{"compound": "Mo2TiTe6", "space_group": "C2/m", "method": "r²SCAN+rVV10", "ΔHf [eV/atom]": -0.4}